GaSb (gallium antimonide) (space group F-43m), Si substituting for Ga at the Sb core of a 30° Shockley partial, Burgers vector 1/6⟨112⟩, line along ⟨110⟩, glide plane (111), core structure: glide set, with its core atoms paired along the line, one defect per 17.3 Å of line by r2SCAN -> distance from Si to its nearest atom (in the bulk, charge +1) 2.63 Å, Löwdin charge of Si (in the bulk, charge +1) 0.02 e
AlAs (aluminum arsenide) (space group F-43m), Si substituting for As at the Al core of a 90° Shockley partial, Burgers vector 1/6⟨112⟩, line along ⟨110⟩, glide plane (111), core structure: glide set, with the double-period reconstruction, one defect per 16.1 Å of line by r2SCAN -> distance from Si to its nearest atom (in the bulk, charge -1) 2.40 Å, Löwdin charge of Si (in the bulk, charge -1) -0.43 e